First-principles data

When Yᵢ in diamond cubic Si (charge +1, spin 1, about C3v symmetry, nucleus: Si with 4 Si at 2.33 to 2.50 Å and 1 Y at 2.87 Å, 2.87 Å from the atom with the most spin, mean of 3 alike) is calculated with DD-PBE0 on HSE06 geometries (remark: the ground state is unsure), the net spin on the atom (in its Voronoi cell) is 0.107 electrons.
When Si(Hf) in monoclinic HfO₂ (charge +1, spin 1/2, about C1 symmetry, nucleus: Hf with 7 O at 2.05 to 2.23 Å, 2.19 Å from the atom with the most spin) is calculated with HSE06, the net spin on the atom (in its Voronoi cell) is -0.005 electrons and the net d spin on the atom (in its PAW sphere) is -0.005 electrons.
We ran PBEsol on HSE06 geometries on Pt(Si) in low quartz (SiO₂) (charge +1, spin 1/2, about C2 symmetry, nucleus: Pt with 4 O at 1.83 to 1.89 Å, part of the defect and with the most spin) (remark: the ground state is unsure) and found that its net spin on the atom (in its Voronoi cell) is 0.407 electrons.
We ran r2SCAN on HSE06 geometries on Al on Si's site next to interstitial O in 4H-SiC [P63mc] (4H polytype, charge 0, spin 1/2, on the quasi-cubic site of Si, about Cs symmetry, nucleus: Si with 1 O at 1.67 Å and 3 C at 1.83 to 1.85 Å, 2.63 Å from the atom with the most spin) and found that its net spin on the atom (in its Voronoi cell) is 0.014 electrons.
We ran PBEsol on HSE06 geometries on a nearest-neighbor V(N)–Al(Si) pair in beta-Si₃N₄ (charge +1, spin 1/2, on the N site with 3 Si at a mean 1.73 Å, about Cs symmetry, nucleus: Si with 4 N at 1.72 to 1.76 Å, 2.97 Å from the atom with the most spin, mean of 2 alike) (remark: this charge is never the stable one) and found that its net spin on the atom (in its Voronoi cell) is 0.004 electrons.